| Formula | Symmetry | System | Functional | Remark | Heat of formation [eV atom⁻¹] |
|---|---|---|---|---|---|
| tetragonal Sr$_{2}$NiPt$_{3}$Si$_{4}$ | P-4m2 | - | PET-OMat-S (machine-learned potential) | - | -0.82 |
| HgMgSe2 | Cmc21 | - | DFT (PBEsol) | - | -0.63 |
| hexagonal Nb$_{2}$CrFe$_{3}$ | P6$_{3}$/mmc | - | DFT (r2SCAN) | doubtful | 0.04 |
| monoclinic Ni$_{5}$InCu$_{4}$Bi$_{2}$ | Cm | - | DFT (r2SCAN) | - | 0.15 |
| triclinic Zn$_{2}$Sn$_{2}$HgTe$_{5}$ | P1 | - | PET-OMAD-S (machine-learned potential) | - | -0.20 |
| LiLuNiPb | F-43m | - | hybrid DFT (HSE06) | - | -0.48 |
| monoclinic Hf$_{3}$SnC$_{4}$ | Pm | - | DFT (PBEsol) | - | 0.18 |
| NpSeO$_{5}$ | - | atomically thin sheet | DFT (PBEsol) | - | -1.85 |
| triclinic Pb$_{4}$BiSbBr$_{2}$ | P-1 | - | LAK | doubtful: it includes the strain energy of another functional's geometry | -0.46 |
| tetragonal RuNiCu$_{3}$Al$_{5}$ | P4mm | - | MACE-MPA-0 (machine-learned potential) | - | -0.42 |
| HfNi2Sb | Fm-3m | - | vdW-DF-C09 | doubtful: it includes the strain energy of another functional's geometry | -0.36 |
| tetragonal Zr$_{2}$MoGe$_{2}$ | P4/mbm | - | MACE-MPA-0 (machine-learned potential) | - | -0.67 |